Calculated properties

With r2SCAN, we obtain for interstitial Ir (Ir$_{\mathrm{i}}$) diffusion in orthorhombic titanium disilicide in Cmcm (a < c < b) an iridium Bader net charge in the minimum-energy state of -3.60 e, an Ir magnetic moment in the lowest-energy configuration of 0 μB, a defect-induced volume change upon relaxation, lowest-energy state of 26.8 Å^3, a shortest Ir-Si distance in the lowest-energy state of 2.22 Å and a shortest Ir-Ti distance in the lowest-energy state of 2.80 Å.

Calculations on Mn substituting for Si at the coincidence interface of Si-terminated NiSi2(111) with O-terminated α-quartz SiO2(0001) (one solute atom per 0.88 nm², matched at 7:4 surface cells, rotated by 19.1°, SiO2 strained by 2.4% and 2.4%) with RPBE (remark: the same calculation in r2SCAN missed its lab check; an idealized interface, with no sites tried inside the SiO2; the partner has distorted; the conductor would break within itself first; the bare oxygen-rich face may have a lower form) yield a Δ(2γ_int) per solute atom in the Rice-Wang model, solute on the NiSi$_{2}$ fracture surface (negative = embrittling) of -0.44 eV.

With rev-vdW-DF2 with HSE06 band edges, we obtain for a Be-on-As substitution in monoclinic arsenic(III) selenide in P2$_{1}$/c (4e site, 3 × Se at avg. 2.42 Å, all Δμ = 0 vs. the pure elements) (remark: not checked against measurements) a formation energy ΔE$_{f}$ with the Fermi level at the center of the bandgap of -0.32 eV and an equilibrium charge state for a mid-gap Fermi level of -1 e.

Calculations on the gas-phase insertion Mo((CH3)3CN)2Cl2 + SiF2 → Mo((CH3)3CN)2(SiClF2)Cl with ωB97X-D3(BJ) yield a reacting Mo-Cl bond length in reactant 1 of 2.29 Å, a Mayer bond order in reactant 1 of the Mo–Cl bond involved in the reaction of 0.93 and a Hirshfeld charge of Mo in the first reactant of 0.70 e.

With r2SCAN on a learned potential's geometries, we obtain for an added sulfur atom in amorphous TiSi (average over simulation cells) (remark: a learned potential made the glass; too high, as those sites weren't relaxed in DFT) a median site-energy offset above the most stable site, excluding it of 2.46 eV.

With rev-vdW-DF2, we obtain for the band of the rock of CH3 bonded to C (mixed with the skeletal bend at N bonded to two C and Hf; the 7th highest in wavenumber of 7 such; one mode per cell) at the reacting site after the step O-H* + Hf(NEt2)4 → O-Hf(NEt2)3* + HNEt2 on α-cristobalite SiO$_{2}$(101) surface with 4.9 single silanol groups per nm² (1.6 nm² surface cell) (remark: not checked against measurements; the product may have lower forms; less sure, as it couples to atoms that were held) an IR band intensity per simulation cell (electric field along the surface normal) of 0.1 km/mol.

With HSE06 ΔSCF on r2SCAN+rVV10 geometries, we obtain for a C atom (in C4H10AlO; bonded to 3 H and C; one of 2 alike) of the adsorbed product of the step O-H* + AlMe2(OiPr) → O-AlMe(OiPr)* + CH4 on hydroxyl-terminated wurtzite ZnO(0001) with bridging OH at a surface density of 5.6 nm⁻² (adsorbate coverage of 0.92 per nm²) (remark: not checked against measurements; the slab has an unscreened polarization field; the product may have lower forms) a C 1s CLS (zero at C attached to 3 H and C in gas-phase Me2AlOiPr) of -1.95 eV.

With HSE06 at r2SCAN's lattice, we obtain for the F-B pair (F$_{\mathrm{i}}$–B$_{\mathrm{Ga}}$) in wurtzite gallium(III) nitride in P6$_{3}$mc (0 charge state, slightly distorted from Cs to C1 symmetry) a B-F bond distance at the defect site of 1.376 Å.

With PBEsol (partly with r2SCAN force constants) + T-matrix and Boltzmann transport, we obtain for Ti in an interstitial position in 4H-silicon carbide in P6$_{3}$mc (4H polytype, charge +2, 2 unpaired electrons, no free-carrier scattering, 1e20 defects/cm³) (remark: the same calculation in r2SCAN missed its lab check on dopants that give free carriers; the defect's scattering is probably a little low; leaves out scattering by the defect's spin or reorientation; from a small supercell, whose images affect the defect strongly; the force constants are rough) a κ$_{L}$ (⊥ c, 300 K) of 214 W m-1 K-1 and a lattice thermal conductivity along the c axis at 300 K of 183 W m-1 K-1.

With ωB97X-D3(BJ), we obtain for the activated complex in the gas-phase protolytic reaction between Ta(CH$_{3}$)$_{3}$ClF and HF that yields Ta(CH$_{3}$)$_{3}$F$_{2}$ and HCl (singlet-state reaction) a H-Cl distance (forming bond) of 1.56 Å and a Mayer bond order of the forming H-Cl bond of 0.49.

With PBEsol on HSE06 geometries, we obtain for the La-C pair (La$_{\mathrm{Zr}}$–C$_{\mathrm{O}}$) in HZO in Pc (polar orthorhombic phase, Hf and Zr in alternate (001) planes, charge 0, spin 1/2, on the O site with 1 Hf and 2 Zr at a mean 2.11 Å, about C1 symmetry, nucleus: O with 2 Hf at 2.15 to 2.18 Å and 2 Zr at 2.15 to 2.36 Å, 2.55 Å from the atom with the most spin) a Fermi contact hyperfine coupling a$_{iso}$ of ¹⁷O of -16.9 MHz, an anisotropic ¹⁷O hyperfine coupling constant b (A∥ = a + 2b) of -5.61 MHz and a local spin population from Voronoi analysis of 0.039 electrons.

Calculations on the etch step (*N)2(*NH)Hf(NH2) + HCl(g) → (*N)2(*NH)HfCl + NH3(g) (HCl replacing NH2; Hf in place of the reacting Si atom; the site also has a dative bond to *NH) on (0001)-oriented β-Si$_{3}$N$_{4}$ covered by NH$_{2}$ and NH species at respective areal densities of 6.0 and 6.0 per nm² (cell area 1.50 nm²) with HSE06-D3(BJ)//r2SCAN+rVV10 (remark: not checked against measurements) yield a net energy change from isolated reactants to isolated products of -1.48 eV, a reaction energy from separated reactants to adsorbed products of -1.91 eV and an energy required to desorb the volatile reaction product of 0.42 eV.

Calculations on C on O's site next to Zr on Hf's site in HfO2 in Pca21 (charge -1, spin 1/2, on the O site with 4 Hf at a mean 2.18 Å, about C1 symmetry, nucleus: Hf with 7 O at 2.04 to 2.25 Å, 4.22 Å from the atom with the most spin) with r2SCAN on HSE06 geometries (remark: this charge is never the stable one; the electron may be partly the host's own; the isotropic part lacks core polarization) yield an isotropic hyperfine coupling constant of ¹⁷⁷Hf of 9.88 MHz and a ¹⁷⁷Hf dipolar HFC A$_{dip}$ (A∥ = A$_{iso}$ + 2A_dip) of 0.58 MHz.

Calculations on interstitial O (1.9 Å into the monoclinic HfO2(010) from the electrode's outer plane; nearest its centre are O at 0.0 Å, Pt at 2.0 Å and Hf at 2.1 Å) in a stack of Pt(111)/monoclinic HfO$_{2}$(010)/Pt(111) stack with PBEsol on r2SCAN geometries (remark: atoms' shifts narrowly missed their lab check; one small model of the interface) yield a defect-induced initial-state Pt 4f core-level shift for one atom 2.0 Å from the defect center of 0.81 eV, an initial-state Hf 4f core-electron binding energy shift (ΔCEBE) induced by the defect on one atom lying 2.1 Å from its centre, the lower in value of 2 classes at that radius of -0.33 eV, an initial-state Hf 4f core-level shift (CLS) in binding energy due to the defect for a single atom at 2.1 Å from its centre (higher in value of 2 inequivalent sites there) of -0.26 eV, a defect-induced initial-state O 1s core-level shift for one atom 2.5 Å from the defect center of -0.37 eV, a defect-induced initial-state O 1s core-level shift for one atom 2.6 Å from the defect center of -0.34 eV and a defect-induced initial-state O 1s core-level shift for one atom 2.7 Å from the defect center of -0.21 eV.

Calculations on the reaction Si-N + H2 → Si-H + H-N of one molecule with one Si-N bond in Hf$_{2}$Si$_{2}$O$_{5}$N$_{2}$ with an amorphous structure (at one 1.71 Å bond picked for a low transition state, with the attacked Si bonded to 2 O and 2 N, and the leaving N to 1 Si and 3 Hf at angles of 84°, 123° and 134° to the bond, with the molecule beside it, before it reacts) with r2SCAN+rVV10 (remark: a learned potential made the glass) yield a Bader charge on the attacked Si atom of 3.16 e, a q$_{Bader}$(leaving N) of -1.93 e, a Bader charge on the attacking H atom of the molecule of 0.02 e and a net Bader charge on the transferring H of -0.05 e.

With r2SCAN, we obtain for a Zn atom (bonded to 4 O; 3.58 Å from the defect) at an O vacancy holding one H (charge -1; as H on metal; the missing O was bonded to 1 In and 3 Zn; nearest metals Zn at 1.7 Å, Zn at 1.9 Å, Zn at 2.0 Å, In at 2.4 Å and Zn at 3.6 Å) in amorphous oxide with a metal composition of In:Ga:Zn = 1:1:4 (remark: not checked against measurements; a learned potential made the glass; it may ionize in a larger cell; metals trap two of the electrons, and in HSE06 such forms are almost never as stable as charge +1; includes a lasting rearrangement of the glass; without the cell's charged background, about 0.2 eV higher per unit of positive charge; with the core hole its sign may differ) a Zn 1s XPS binding energy shift (initial-state approximation) referenced to the mean of all Zn sites in the defect-free film of -0.30 eV and an initial-state Zn 1s core-level shift (CLS) from the same atom's binding energy in the pristine structure of -0.69 eV.

Calculations on a top Sr atom (originally bonded to 7 F) carrying 2 acnac (the surface has 2 F fewer; acnac = 4-iminopent-2-en-2-olate) on (111) surface of SrF$_{2}$ (1.29 nm² supercell) with r2SCAN+rVV10 yield a Sr Bader charge of 1.71 e, a net Bader charge of all ligands of -1.68 e, a displacement of the Sr atom toward the vacuum of 0.08 Å, a shortest Sr-surface bond distance, d$_{min}$ of 2.43 Å and a N$_{b}$(Sr–surface), remaining of 5.

With rev-vdW-DF2, we obtain for the reaction Al(CH3CH(CH2)CH3)2F* → Al(CH3CH(CH2)CH3)F* + CH3CH(CH2)CH3* on Al-terminated Ni2Al3(10-11) an Al–C distance in the transition state, breaking bond of 2.40 Å, a rigid-slab imaginary frequency at the first-order saddle point, given as a positive number of 23 cm^-1, a net atomic Bader charges summed over the adsorbate in the transition state of -1.31 e and a ZPE correction to the forward barrier of 0.03 eV.

Calculations on the step CO$_{2}$* → CO* + O* on CO-precovered CoAl(110) (Al/Co termination, 6.6 CO nm⁻²) (supercell area of 0.91 nm²) with rev-vdW-DF2 (remark: not checked against measurements; the layer rearranges into a higher form than its reference, and a lower one may exist) yield an energy change of the surface reaction, each species adsorbed on its own of -1.35 eV.

With transition-state theory on HSE06-D3(BJ)//r2SCAN+rVV10, we obtain for the etch step (*Ge)2(*GeH)Ge(NH2) + HCl(g) → (*Ge)2GeCl(NH2) + *GeH2 (HCl breaking the Ge-Ge dimer bond) on Ge(100)-(2×1):H with one H per dimer atom (cell area 1.28 nm²) (remark: r2SCAN+rVV10 missed its lab check on barriers; a higher saddle may lie on the way) a base-10 logarithm of the reaction rate in s⁻¹ per unoccupied site, starting from the gaseous reactant at 1 Torr and 250 °C of -5.6 and a base-10 logarithm of the reaction rate in s⁻¹ per unoccupied site, starting from the gaseous reactant at 1 Torr and 600 °C of -2.2.

Calculations on the decomposition of CH$_{3}$CH(CH$_{3}$)OH* into CH$_{3}$CH(CH$_{3}$)O* and H* over Rh(111) with MeCp preadsorbed at 1.9 × 10¹⁴ cm⁻² (supercell area of 1.57 nm²) with RPBE//rev-vdW-DF2 (remark: any barrier to entering the layer is left out) yield a transition-state energy relative to the gas-phase reactant of 1.08 eV.

With r2SCAN+rVV10, we obtain for the reaction CuCl(NH3)* + H* (on O) → Cu vacancy holding 1 H + CuCl(NH3)(g) at a top Cu atom (originally bonded to 1 O) on unpassivated Cu$_{2}$O(111) surface (1.24 nm² supercell) (remark: not checked against measurements; a state may be metastable; its electronic state is in doubt) an E$_{des}$ of the etch product of 2.42 eV.

Calculations on V_Ga near the interface of SiO$_{2}$ on the polar faces of GaN (5.9 Å into GaN from interface 1, Ga-face GaN (0001) / SiO$_{2}$, 4-fold N coordination) with TASK (remark: one site in one model; not converged with the cell's size; an unsure charge correction; the same calculation in HSE06 missed its lab check) yield a -1/-2 CTL relative to the GaN VBM of 1.12 eV and a -2/-3 CTL relative to the GaN VBM of 1.58 eV.

Calculations on N_i near the a-Al$_{2}$O$_{3}$/a-InGaZn$_{4}$O$_{7}$ interface (1.7 Å inward from interface 1 in amorphous InGaZn$_{4}$O$_{7}$, bonded to 1 Al + 2 O at q = +3 and to 1 O + 3 Zn at q = -1) with HSE06 (remark: one site in one model) yield a total spin magnetization in charge state 0 of 1 μB, a d$_{min}$ of the N atom (bond to O, q = 0) of 1.349 Å, an IAO charge of the N atom, charge state 0 of -0.69 e and a largest Hirshfeld atomic magnetic moment, on N, in charge state 0 of 0.66 μB.

With binary-encounter-Bethe (BEB) theory on G0W0 levels//ωB97X-D3(BJ), we obtain for gaseous PHBr (name: bromohydridophosphorus) (remark: not checked against measurements) an electron-impact total ionization cross section (TICS) at 70 eV of 8.51 Å², an electron-impact total ionization cross section (TICS) at 100 eV of 7.85 Å², an electron-impact total ionization cross section (TICS) at 200 eV of 5.76 Å², an electron-impact total ionization cross section (TICS) at 500 eV of 3.18 Å² and an electron-impact total ionization cross section (TICS) at 1000 eV of 1.88 Å².

Calculations on the reaction Si2Cl6* → SiCl2SiCl3* + Cl* on Si-terminated IrSi(011) (axes b < a < c) precovered with 10.2 P per nm² (1.57 nm² cell) with RPBE//rev-vdW-DF2 (remark: the surface itself rearranges; the layer rearranges into a higher form than its reference, and a lower one may exist; an adsorbed state may be short-lived; the saddle has no imaginary mode on a rigid slab; DFT didn't follow the whole path) yield a reverse activation barrier from the separately adsorbed products of 0.67 eV.

With HSE06 on r2SCAN geometries, we obtain for an O atom (bonded to 1 In, 2 Ga and 1 Zn; 2.93 Å from the defect) at an O vacancy with one H 2.9 Å away (charge -1; as H on metal; the missing O was bonded to 3 In; the metals nearest to the vacant site are In at 1.9 Å, In at 1.9 Å, In at 2.0 Å, Zn at 2.9 Å and Ga at 3.5 Å) in amorphous InGaZnO4 (cooled at 3 K/ps) (remark: such values missed their lab check; a learned potential made the glass; metals trap two of the electrons, and in HSE06 such forms are almost never as stable as charge +1; includes a lasting rearrangement of the glass) a ¹⁷O quadrupole coupling C_Q (eQV_zz/h) of 3.48 MHz.

Calculations on c-Ge (Fd-3m) at a substitutional Ti doping level of 3.4×10²⁰ cm⁻³ (atomic fraction 0.781%) (neutral dopants on a regular lattice, r2SCAN cell of the dopant-free crystal, SOC off, L valley used for the CBM) with TASK on r2SCAN geometries (remark: the same calculation in HSE06 missed its lab check; other states lie between the host-like edges; the band edge that is followed isn't the host's outermost in this method) yield a calculated ΔE$_{g}$ on doping (host-like band edges) of 0.107 eV.

Calculations on the reaction N2H4* → NH2NH* + H* on Pt(111) with harmonic transition-state theory on rev-vdW-DF2 (remark: this method missed its lab check on barriers) yield a log10 of the rate constant of the forward reaction in s⁻¹ at 200 °C of 5.1, a log10 of the rate constant of the forward reaction in s⁻¹ at 300 °C of 6.2, a log10 of the rate constant of the forward reaction in s⁻¹ at 400 °C of 7.0, a log10 k$_{b}$ (s⁻¹ per site, unit coverages) at 300 °C of 6.1 and a base-10 logarithm of the reactive sticking coefficient at 300 °C of 0.0.

With r2SCAN+rVV10, we obtain for 2H-WS$_{2}$ (space group P63/mmc) with Ru replacing 4.17% of the W atoms (7.7×10²⁰ cm⁻³) (bulk layered crystal, periodic array of neutral dopants, at the undoped r2SCAN+rVV10 lattice, lowest competing form, site symmetry -6m2) (remark: not checked against measurements) a ΔE with respect to the energetically preferred structure of site symmetry mm2 of 0.28 eV, an avg. NN bond length at the Ru atom of 2.383 Å, a displacement Δr of Ru relative to the host lattice site of 0.00 Å and a spin magnetic moment per dopant atom of 1.99 μB.

Calculations on a Si vacancy with added H near the interface of nitrided SiO2 on 4H-SiC(11-20) (2.2 Å into the 4H-SiC from interface 1) with HSE06 (remark: one site in one model; shallow levels aren't counted; the passivant doesn't stay bonded at the defect; the defect moves or rebonds away from this site; includes a wider rearrangement of the stack; its rebonding leaves an atom further out short of a bond; its depth differs with its charge; a broken-symmetry spin state) yield a thermodynamically stable charge state with E$_{F}$ at the 4H-SiC valence band maximum of 3 e and an equilibrium charge state at E$_{F}$ = E$_{C}$ in 4H-SiC of -3 e.

Calculations on Ta in an interstitial position in sapphire (aluminium oxide) (lowest-energy configuration for each charge state) with HSE06 (remark: not checked against measurements) yield a lowest principal value of the defect elastic dipole, q = +3, Fermi energy at the valence-band maximum (expansion positive) of 30.2 eV, an intermediate principal value of the force dipole tensor (elastic dipole, positive for dilation of the crystal) in the +3 charge state, E$_{F}$ at the valence band top of 30.2 eV and a largest elastic dipole eigenvalue at charge +3, Fermi energy at the valence-band maximum (positive if the lattice expands) of 62.7 eV.